DFT results

| Compound | Symmetry | System | Method | Remark | Result |
|---|---|---|---|---|---|
| Sc5S6 | C2/m | (010) surface, 5.4 Å film | r2SCAN | - | surface energy 1.6 J/m2 |
| GeSi5C2 | P3m1 | (11-20) surface, 5.0 Å film | r2SCAN | - | calculated band gap 0.0 eV |
| orthorhombic CaPdBi | Pnma, no. 62 | (1 0 0) slab, thickness t = 3.7 Å | r2SCAN | - | calculated band gap 0.0 eV |
| tetragonal Ir2Rh9Co | P4/mmm, no. 123 | neutral B interstitial defect, periodic cell with 48 atoms | r2SCAN | not the ground state | density of states within about 0.4 eV of the Fermi level 1.146 states/eV per atom; spin polarisation near the Fermi level 0.78 %; largest spin moment on one atom 2.214 μB |
| tetragonal V7Ru | I4/mmm, no. 139 | (1 0 0) slab, thickness t = 10.5 Å | HSE12 | doubtful: it includes the strain energy of another functional's geometry | surface energy 3.0 J/m2 |
| hexagonal HfPdSn | P6_3mc, no. 186 | Zr at the Hf position, 1 of 12 replaced | r2SCAN | - | lattice constant a 4.480 Å; lattice constant c 6.901 Å; mean distance from the doped site to its 14 nearest neighbours 3.187 Å; change in volume per atom 0.128 % |
| rhombohedral Y3Sc2 | R-3m, no. 166 | - | PET-OMat-S (machine-learned potential) | without LO-TO splitting | highest zone-center phonon 163 cm-1 |
| orthorhombic RbAgO2 | Cmcm, no. 63 | (1 0 0) slab, thickness t = 9.3 Å | r2SCAN | - | surface energy 0.2 J/m2 |